Calculated properties

A15 V3Si (Pm-3n, no. 223) by r2SCAN => lowest plasmon excitation energy 20.01 eV
RbCdCl3 (Pnma, no. 62), Mn incorporated on the Cd sublattice (Mn_{Cd}), in the growth regime where the defect forms most readily by r²SCAN+rVV10 with HSE06 band edges => defect formation energy at mid-gap 0.04 eV